Simulation summary

AsGa₄P₃ [No. 215]
functional: r2SCAN
strongest infrared line wavenumber: 353 cm^-1
integrated molar absorption coefficient of the strongest IR band: 1821 km/mol
sum of infrared (IR) band intensities: 2315 km/mol
highest infrared-active longitudinal optical mode frequency: 384 cm^-1